Computed values

[r2SCAN meta-GGA] monoclinic La₂N₂Se (#15): theoretical minimum direct band gap = 0.99 eV
[r2SCAN meta-GGA] rhombohedral Cr₃Cu₂GeS₈ (#166), at T = 600 K: size of cubic forces relative to harmonic forces in per cent for classical thermal motion = 25, percent of heat-carrying phonon scattering due to four-phonon processes = 11, coherence contribution to lattice thermal conductivity in percent = 5
[r2SCAN+U] triclinic FeLa₂GeO₆ (#2), at T = 300 K: κL along a = 2.6 W m⁻¹ K⁻¹, phonon thermal conductivity along b = 2.5 W m⁻¹ K⁻¹, phonon thermal conductivity parallel to c = 2.3 W m⁻¹ K⁻¹
[r2SCAN+U] MgNiPt2O6 (Cmmm): electronic part of the relative permittivity (εel) = 7.69, lattice contribution to the permittivity ε_latt = 3.59, refractive index = 2.77, optical birefringence = 0.194, normal-incidence reflectance below the band gap = 0.221, optical polarizability = 17.4 Å³ per formula unit
[r2SCAN meta-GGA] monoclinic V₂SrO₆ (#15): highest lattice vibrational frequency = 1035 cm^-1, maximum longitudinal phonon frequency at the Gamma point = 1035 cm^-1, average phonon frequency ⟨ω⟩ = 385 cm^-1, Debye characteristic temperature from the first moment of the phonon spectrum = 739 K, maximum phonon gap width Δω_max = 90 cm^-1, energy of zero-point lattice vibrations = 71.7 meV/atom
[r2SCAN meta-GGA] hexagonal Pt₂YSrAs₂ (#194): ħω_p,a = 4.7 eV, c-axis plasma frequency = 1.4 eV
[r2SCAN+SOC] cubic PdCs₂F₆ (#225), holes (remark: The holes are so heavy that they may hop rather than move in bands, which the calculation assumes): Seebeck coefficient (1e+18 cm⁻³ doping, 900 K) = 940 μV K⁻¹, Seebeck coefficient (1e+19 cm⁻³ doping, 900 K) = 741 μV K⁻¹, Seebeck coefficient (1e+20 cm⁻³ doping, 900 K) = 543 μV K⁻¹, Seebeck coefficient (1e+21 cm⁻³ doping, 900 K) = 345 μV K⁻¹
[r2SCAN meta-GGA] rhombohedral RbBrO₃ (#160): max. polar LO freq. = 836 cm^-1
[r2SCAN meta-GGA] cubic Cs₂MgFeC₆N₆ (#225): rms vibrational amplitude of cesium along a single axis at T = 0 K = 0.058 angstrom, rms vibrational amplitude of magnesium along a single axis at T = 0 K = 0.053 angstrom, rms vibrational amplitude of iron along a single axis at T = 0 K = 0.040 angstrom, rms vibrational amplitude of carbon along a single axis at T = 0 K = 0.064 angstrom, rms vibrational amplitude of nitrogen along a single axis at T = 0 K = 0.078 angstrom
[r2SCAN meta-GGA] monoclinic InBi₂YO₆ (#14): RMS atomic displacement (Y, a axis, 298 K) = 0.074 angstrom, rms vibrational amplitude of Y in the b direction at 298 K = 0.072 angstrom, square root of the c-axis mean-square displacement (MSD) of Y at 298 K = 0.072 angstrom, RMS atomic displacement (Bi, a axis, 298 K) = 0.073 angstrom, rms vibrational amplitude of Bi in the b direction at 298 K = 0.075 angstrom, square root of the c-axis mean-square displacement (MSD) of Bi at 298 K = 0.087 angstrom
[HSE06+SOC] triclinic Sn₄Sr₄O₁₁ (#1): Seebeck coefficient α at 900 K without doping = -7 μV K⁻¹
[r2SCAN+U] rhombohedral AlFeBi₂O₆ (#146): rms vibrational amplitude of bismuth along a single axis at T = 298 K = 0.083 angstrom, rms vibrational amplitude of iron along a single axis at T = 298 K = 0.073 angstrom, rms vibrational amplitude of aluminum along a single axis at T = 298 K = 0.069 angstrom, rms vibrational amplitude of oxygen along a single axis at T = 298 K = 0.085 angstrom
[r2SCAN+SOC] Ga3AsTe2Se (Cm), holes (remark: The undoped crystal's own electrons and holes change the coefficient by 10 μV/K or more up to 10¹⁸ per cm³ at 900 K, and the second set's often at heavier doping and lower temperature too. Those values hang on the gap, and on giving electrons and holes the same relaxation time. r2SCAN usually makes a gap too narrow. HSE06 gives these bands a gap of 1.31 eV): Seebeck coefficient (1e+18 cm⁻³ doping, 300 K) = 436 μV K⁻¹, Seebeck coefficient (1e+19 cm⁻³ doping, 300 K) = 248 μV K⁻¹, Seebeck coefficient (1e+20 cm⁻³ doping, 300 K) = 105 μV K⁻¹, Seebeck coefficient (1e+21 cm⁻³ doping, 300 K) = 36 μV K⁻¹
[HSE06+SOC] triclinic Ag₂BaSiSeS₃ (#1), electrons: largest ratio of power factor to scattering time at room temperature = 2.5 ×10¹⁰ W/(m K² s), largest ratio of power factor to scattering time at 600 K = 8.4 ×10¹⁰ W/(m K² s), largest ratio of power factor to scattering time at 900 K = 16 ×10¹⁰ W/(m K² s)
[r2SCAN+rVV10] Ba2ScAlTe5 (Cmc21), at 600 K: lattice thermal conductivity κL = 0.72 W m⁻¹ K⁻¹, lattice thermal conductivity κl in the absence of isotopic disorder = 0.73 W m⁻¹ K⁻¹, κL at 100 nm grain size = 0.64 W m⁻¹ K⁻¹, thermal diffusivity due to phonons = 0.61 mm²/s, CV per unit volume = 1.19 MJ/(m³ K), heat-capacity-weighted anharmonic linewidth (% of frequency) = 3.9
[r2SCAN meta-GGA] orthorhombic Ga₆La₄O₁₅ (#46): formation energy = -2.78 eV/atom
[r2SCAN meta-GGA] D0a Ni₃Mo, at T = 600 K: size of cubic forces relative to harmonic forces in per cent for classical thermal motion = 20, percent of heat-carrying phonon scattering due to four-phonon processes = 18, coherence contribution to lattice thermal conductivity in percent = 5
[r2SCAN+U] triclinic MnCoP₂O₇ (#1): average phonon frequency of the Co atoms = 195 cm^-1, average phonon frequency of the Mn atoms = 178 cm^-1, average phonon frequency of the P atoms = 642 cm^-1, average phonon frequency of the O atoms = 516 cm^-1
[r2SCAN meta-GGA] thiospinel V₂CuS₄: magnetization M = 0.43 μB/atom
[HSE06+SOC] β-SrGeP₂O₈, electrons: peak relaxation-time-normalized power factor at room temperature with S at least 100 μV K⁻¹ in absolute value = 3.4 ×10¹⁰ W/(m K² s), peak relaxation-time-normalized power factor at 600 K with S at least 100 μV K⁻¹ in absolute value = 19 ×10¹⁰ W/(m K² s)
[r2SCAN meta-GGA] orthorhombic CoCu₂SiS₄ (#31): upper-bound estimate of the polarization reversal barrier Eb = 264 meV/atom, upper limit on the depth of the polar energy well = 264 meV/atom, upper limit of the intrinsic coercive field = 72.3 MV/cm, excess energy of the non-polar reference phase over the polar crystal = 264 meV/atom
[HSE06+SOC] tetragonal ZnCdGe₂As₄ (#82), electrons: largest ratio of power factor to scattering time at room temperature = 3.1 ×10¹⁰ W/(m K² s), largest ratio of power factor to scattering time at 600 K = 11 ×10¹⁰ W/(m K² s), largest ratio of power factor to scattering time at 900 K = 25 ×10¹⁰ W/(m K² s)
[r2SCAN+SOC] Ba3HfF10 (Cmcm), holes (remark: The holes are so heavy that they may hop rather than move in bands, which the calculation assumes): Seebeck coefficient (1e+18 cm⁻³ doping, 600 K) = 836 μV K⁻¹, Seebeck coefficient (1e+19 cm⁻³ doping, 600 K) = 638 μV K⁻¹, Seebeck coefficient (1e+20 cm⁻³ doping, 600 K) = 440 μV K⁻¹, Seebeck coefficient (1e+21 cm⁻³ doping, 600 K) = 242 μV K⁻¹
[r2SCAN meta-GGA] tetragonal Sn₃Sr₄O₁₀ (#139): nearest-neighbour bond length d(Sn–O) = 2.03 angstrom, nearest-neighbour bond length d(Sr–O) = 2.41 angstrom